DFT results

HSE06 predicts that 2H-WSe₂ (P6₃/mmc) has a computed band gap of 1.31 eV. Measurements on it find a band gap of 1.22 eV (indirect).
GW (G0W0@PBE) predicts that Ga2Al2As3Sb (C2) has a computed band gap of 1.43 eV.
HSE03 predicts that a sheet of SbNbC₂ (two layers, parallel, Sb over Nb) has a computed band gap of 0.00 eV.
r²SCAN+D3(BJ) predicts that a sheet of Ti₂Te₂P (two layers, turned 180°, Te over Te) has a computed band gap of 0.00 eV.
HSE06@PBE predicts that Mg₃P₂ (P-3m1) has a computed band gap of 1.87 eV. Experimentally, Mg3P2 (Ia-3) has a band gap of 1.6 eV (approximate value).
r²SCAN+D3(BJ) predicts that In2GaAlSb2As2 (Pm) (1 + 1 superlattice) has a computed band gap of 0.00 eV.
HSEsol predicts that a sheet of CdBr₂ (two layers, parallel, Br over a deeper Br) has a computed band gap of 4.21 eV.
GW (G0W0@PBEsol) gives ordered ZnSe₀.₅Te₀.₅ (P-4m2) a computed band gap of 1.78 eV. In experiments on ZnSe0.5Te0.5 (alloy, F-43m), the band gap is 2.3 eV.